DFT results

Formula, Method, log₁₀ of the coated fraction of the slower-reacting surface
MeSi(NMe2)3 at 200 °C, B3LYP-D3(BJ) energies with OrbMol vibrations in transition-state theory and a hole-coating simulation, -10.6
"GeMe3(OMe), 200 °C", B3LYP-D3(BJ) energies with OrbMol vibrations in transition-state theory and a hole-coating simulation, -6.39